[DFT (PBEsol)] Pb2ScNbO6 (lead scandium niobate) (Amm2, no. 38), on the lattice of Pb2InNbO6: bulk modulus = 77 GPa
[SevenNet-l3i5 (machine-learned potential)] GaAlNP (P3m1, no. 156): bulk modulus = 88 GPa
[PET-MAD-S 1.6 (machine-learned potential)] Ga3PAs2 (Imm2, no. 44): bulk modulus = 67 GPa
[r2SCAN meta-GGA] rock salt yttrium arsenide (Fm-3m, no. 225): bulk modulus = 81 GPa
[SevenNet-l3i5 (machine-learned potential)] BaSnZr2O6 (Pmm2, no. 25): bulk modulus = 112 GPa
[vdW-DF2] Au (Fm-3m): bulk modulus = 95 GPa [expt.: bulk modulus 171.7 GPa (298 K, adiabatic, from single-crystal constants)]
[SevenNet-0 (machine-learned potential)] MgMn3S4 (P-4m2, no. 115): bulk modulus = 55 GPa
[Stillinger-Weber (force field)] Zn4SSeTe2 (P3m1, no. 156): bulk modulus = 86 GPa
[DFT (PBEsol)] TaAs (I41md): bulk modulus = 191 GPa
[DFT-LDA] In4As3P (P-43m, no. 215): bulk modulus = 62 GPa
[DFT (PBEsol)] RbSnI3 (Pm-3m): bulk modulus = 18 GPa
[PET-OMat-S (machine-learned potential)] InBP2 (P-4m2, no. 115): bulk modulus = 93 GPa
[DFT (PBEsol)] rock-salt TiN (Fm-3m) (remark: doubtful): bulk modulus = 302 GPa [expt.: bulk modulus 318 GPa (rock-salt)]
[MACE-MPA-0 (machine-learned potential)] Ti2Co3Ag (R-3m, no. 166): bulk modulus = 153 GPa
[MACE-MPA-0 (machine-learned potential)] IrCo2 (C2/c): bulk modulus = 239 GPa
[DFT (PBE)] Mo (Im-3m): bulk modulus = 261 GPa [expt.: bulk modulus 273 GPa (bcc, 298 K)]